Computed values

amorphous SiO2 with 4.1 OH per nm², reaction C4H11O2Si* + H* → C4H10 + H2O2Si* at a full inhibitor layer of butyltrihydroxysilane (bound by Si(nBu)(OH)3 + H* → SiC4H11O2* + H2O; 2.8 per nm²), 1.45 nm² cell by transition-state theory on rev-vdW-DF2//r²SCAN+rVV10 (remark: r2SCAN+rVV10 missed its lab check on layers' densities and losses; a higher saddle may lie on the way; one patch of a glass that a learned potential made; the slab has a lower form; with estimated vibrations) → log10 of the net rate per site in s⁻¹ at 150 °C, ignoring competing reactions -16.4, log10 of the net rate per site in s⁻¹ at 250 °C, ignoring competing reactions -10.8, log10 of the net rate per site in s⁻¹ at 350 °C, ignoring competing reactions -7.0, log10 of the net rate per site in s⁻¹ at 450 °C, ignoring competing reactions -4.3